DFT results

## Na<sub>6</sub>AuCuO<sub>4</sub> (Cmmm, orthorhombic)
DFT-PBE results
compression modulus: 39 GPa

## Ru<sub>5</sub>Rh<sub>2</sub> (C2/m, monoclinic)
PET-OMat-S (machine-learned potential) results
lowest Γ-point phonon frequency excluding acoustic modes (imaginary reported as negative): 126.9 cm⁻¹